| formula | symmetry | system | observed | method | remark | result |
|---|---|---|---|---|---|---|
| Na$_{3}$Ga(HPO$_{4}$)(PO$_{4}$)(OH) | C2/m | p-type conduction | - | HSE06 + spin-orbit coupling | The holes are so heavy that they may hop rather than move in bands, which the calculation assumes | Seebeck coefficient α for a doping density of 1e+18/cm³ at 900 K 814 uV/K; Seebeck coefficient α for a doping density of 1e+19/cm³ at 900 K 616 uV/K; Seebeck coefficient α for a doping density of 1e+20/cm³ at 900 K 418 uV/K; Seebeck coefficient α for a doping density of 1e+21/cm³ at 900 K 223 uV/K |
| tellurite (TeO$_{2}$) | - | electron carriers | - | HSE06 + spin-orbit coupling | - | Seebeck coefficient α for a doping density of 1e+18/cm³ at room temperature -421 uV/K; Seebeck coefficient α for a doping density of 1e+19/cm³ at room temperature -228 uV/K; Seebeck coefficient α for a doping density of 1e+20/cm³ at room temperature -76 uV/K |
| Ti(PO$_{4}$)F | C2/c | at 600 kelvin | - | r2SCAN | - | κ$_{ph}$ 3.7 W/(m K); k$_{L}$ (no isotope scattering) 3.7 W/(m K); lattice thermal conductivity including grain-boundary scattering (100 nm grains) 3.3 W/(m K); lattice thermal diffusivity 1.2 mm²/s; constant-volume volumetric heat capacity ρc_v 3.02 MJ/(m³ K); heat-capacity-weighted anharmonic phonon linewidth as a percentage of frequency 4.1 |
| Ag4TeO5 | I4/m | - | - | r2SCAN | - | ⟨ω$_{ph}$⟩ 255 cm-1; Debye temperature from the first moment of the phonon density of states 490 K; width of the largest phonon bandgap 87 cm-1; vibrational zero-point energy 47.5 meV/atom; heat capacity per unit mass at constant volume and 298 K 0.331 kJ/(kg K) |
| C$_{6}$H$_{16}$I$_{4}$N$_{2}$Pb | P2$_{1}$/c | - | - | r2SCAN+rVV10 | has imaginary modes | maximum phonon frequency 3266 cm-1; zone-center wavenumber ν$_{LO}$ of the highest longitudinal mode 3266 cm-1 |
| YbMg$_{2}$Sb$_{2}$ | P-3m1 | p-type conduction | - | HSE06 + spin-orbit coupling | - | Seebeck coefficient α for a doping density of 1e+18/cm³ at 900 K -303 uV/K; Seebeck coefficient α for a doping density of 1e+19/cm³ at 900 K 292 uV/K; Seebeck coefficient α for a doping density of 1e+20/cm³ at 900 K 234 uV/K; Seebeck coefficient α for a doping density of 1e+21/cm³ at 900 K 116 uV/K |
| MgZrO3 | R-3 | electrons | - | HSE06 + spin-orbit coupling | - | maximum PF/τ at room temperature 32 ×10¹⁰ W/(m K² s); maximum PF/τ at 600 K 38 ×10¹⁰ W/(m K² s); maximum PF/τ at 900 K 40 ×10¹⁰ W/(m K² s) |
| Ti3InO | Cmcm | - | - | r2SCAN | - | maximum phonon frequency 554 cm-1; ⟨ω$_{ph}$⟩ 254 cm-1; Debye temperature from the first moment of the phonon density of states 487 K; width of the largest phonon bandgap 108 cm-1; vibrational zero-point energy 47.2 meV/atom; heat capacity per unit mass at constant volume and 298 K 0.394 kJ/(kg K) |
| SmPO4 | P21/c | - | - | r2SCAN | - | rms displacement of O along the a axis at 298 K 0.082 Å; root-mean-square displacement of oxygen atoms along b at 298 K 0.088 Å; rms displacement of O along c at 298 K 0.085 Å |
| Ba4Hf3O10 | I4/mmm | at 300 K | - | r2SCAN | - | κ$_{L}$,a 5.3 W/(m K); phonon thermal conductivity along b 5.3 W/(m K); κ$_{lat}$ (c axis) 2.8 W/(m K) |
| YbCd2 | P63/mmc | - | - | PBEsol + spin-orbit coupling | - | high-energy cut-off of the phonon spectrum 23 meV |
| MnGe$_{2}$Te$_{4}$ | R-3m | at 300 kelvin | - | r2SCAN+rVV10 | - | phonon frequency at 50% of cumulative κ$_{lat}$ (grain size 100 nm) 55 cm-1; phonon frequency at 90% of cumulative κ$_{lat}$ (grain size 100 nm) 81 cm-1 |
| Zn$_{2}$InGaO$_{5}$ | P6$_{3}$/mmc | - | - | r2SCAN | - | average vibrational frequency of the zinc atoms 187 cm-1; average vibrational frequency of the indium atoms 174 cm-1; average vibrational frequency of the gallium atoms 248 cm-1; average vibrational frequency of the oxygen atoms 451 cm-1 |
| PdAlCrO$_{6}$ | P4$_{2}$nm | at 300 kelvin | - | r2SCAN | - | κ$_{ph}$ 27 W/(m K); k$_{L}$ (no isotope scattering) 28 W/(m K); lattice thermal conductivity including grain-boundary scattering (100 nm grains) 14 W/(m K); lattice thermal diffusivity 9.2 mm²/s; constant-volume volumetric heat capacity ρc_v 2.99 MJ/(m³ K); heat-capacity-weighted anharmonic phonon linewidth as a percentage of frequency 0.81 |
| BaMnTeO$_{6}$ | P312 | - | - | r2SCAN+U | - | phonon free energy at 50 K 71 meV/atom; phonon free energy at 100 K 69 meV/atom; phonon free energy at 200 K 60 meV/atom; phonon free energy at 298 K 44 meV/atom; phonon free energy at 600 K -41 meV/atom; phonon free energy at 1000 K -207 meV/atom |
| Ni$_{3}$PdSi$_{4}$ | P2$_{1}$/m | - | - | r2SCAN | - | high-energy cut-off of the phonon spectrum 52 meV |
| AgNiRuF$_{6}$ | P-31c | - | - | r2SCAN+U | - | phonon free energy at 50 K 47 meV/atom; phonon free energy at 100 K 44 meV/atom; phonon free energy at 200 K 30 meV/atom; phonon free energy at 298 K 6 meV/atom; phonon free energy at 600 K -105 meV/atom; phonon free energy at 1000 K -311 meV/atom |
| AgGaTeS | Cc | - | - | r2SCAN+rVV10 | without LO-TO splitting | maximum zone-center phonon frequency (no LO-TO splitting) 335 cm-1 |
| Ta$_{2}$PtSe$_{7}$ | C2/m | electron carriers | - | r2SCAN + spin-orbit coupling | The undoped crystal's own electrons and holes change the coefficient by 10 μV/K or more up to 10²⁰ per cm³ at 300 K, up to 10²¹ at 600 K and up to 10²¹ at 900 K, and the second set's often at heavier doping and lower temperature too. Those values hang on the overlap, and on giving electrons and holes the same relaxation time. r2SCAN can close a real gap. HSE06 gives these bands no gap | maximum PF/τ at room temperature 2.1 ×10¹⁰ W/(m K² s); maximum PF/τ at 600 K 3.5 ×10¹⁰ W/(m K² s); maximum PF/τ at 900 K 3.9 ×10¹⁰ W/(m K² s) |
| Sc$_{3}$TiO$_{6}$ | P-1 | - | - | r2SCAN+U | - | volume 11.7 Å³/atom |
| KLiZnO$_{2}$ | C2/m | at 300 kelvin | - | r2SCAN | - | median speed of the phonons responsible for heat conduction along the easiest heat-flow direction 2.0 km s⁻¹; median lifetime of heat-carrying phonons along the direction of highest thermal conductivity 3.4 ps |
| Ge4SeS3 | P-1 | Se 3d core level, reference: 2H-NbSe2, in space group 194 | - | r2SCAN | - | core-level-to-VBM binding energy difference 53.75 eV; core-level binding energy shift 0.65 eV; core-level binding energy shift due to initial-state effects 0.38 eV; core-hole screening contribution to the binding energy shift 0.27 eV |
| chalcopyrite CuAlSe$_{2}$ | - | - | electronic permittivity 6.3 (298 K, from refractive index squared) | r2SCAN | - | dominant Raman mode frequency 186 cm-1; strongest Raman peak area as % of total spectral area 62; scattering efficiency per unit path length and solid angle of the strongest Raman peak 2200 ×10⁻⁹ per cm per sr; differential Raman cross section per unit volume summed over all lines 3500 ×10⁻⁹ per cm per sr; directionally averaged high-frequency permittivity 6.96 |
| C$_{2}$H$_{6}$N$_{4}$NaO$_{4}$P | C2/c | electron carriers | - | r2SCAN + spin-orbit coupling | - | Seebeck coefficient α for a doping density of 1e+18/cm³ at room temperature -589 uV/K; Seebeck coefficient α for a doping density of 1e+19/cm³ at room temperature -391 uV/K; Seebeck coefficient α for a doping density of 1e+20/cm³ at room temperature -198 uV/K; Seebeck coefficient α for a doping density of 1e+21/cm³ at room temperature -49 uV/K |